Simulation summary

Calculations on Sc substituting for La in SrLa2O4 (Fd-3m) (1 in 8) with r2SCAN yield a lattice constant a of 10.19 Å, a mean distance from the doped site to its 6 nearest neighbours of 2.198 Å and a change in volume per atom of -3.925 %.